Calculations on Li2TlI3 (space group P-4m2) with DFT (PBEsol) (remark: without LO-TO splitting) yield a highest zone-center phonon frequency of 361 cm-1.
Calculations on GaAl3N3P (space group Amm2) (at 6 GPa) with DFT (PBEsol) (remark: without LO-TO splitting) yield a highest zone-center phonon frequency of 635 cm-1.